Calculated properties

ZrO₂:(Ge,Ti) in the polar Pca2₁ phase, on 6.25% and 6.25% of cation sites respectively, stress-free cell, one SQS of composition Zr₂₈Ge₂Ti₂O₆₄, uniform +P to -P reversal, polar ↔ spacer layers by r2SCAN+rVV10 (remark: not checked against measurements; the polar phase is strongly distorted) → polarization reversal barrier 3.0 meV per formula unit, energy offset of the reversed-polarization state from the starting state, without dopant migration -2.6 meV per formula unit, c-axis spontaneous polarization, half the polarization change on switching 32.9 μC/cm²